Task: estimate the r2SCAN+rVV10 result for the band of the O-H stretch of hydrogen-bonded OH bonded to Hf (one mode per cell) at the reacting site before the step O-Hf(C5H5)(NMe2)(OH)* + H2O → O-Hf(C5H5)(OH)2* + HNMe2 (earlier: HfCp(NMe2)3 binds at O-H and loses NMe2 as HNMe2, then H2O replaces the grafted group's NMe2 with OH, releasing HNMe2) on α-cristobalite SiO$_{2}$(101) with a single-silanol density of 4.9 nm⁻² (1.6 nm² cell) (remark: such values missed their lab check in r2SCAN+rVV10).
Answer: harmonic frequency 3662 1/cm and harmonic frequency with H replaced by D 2669 1/cm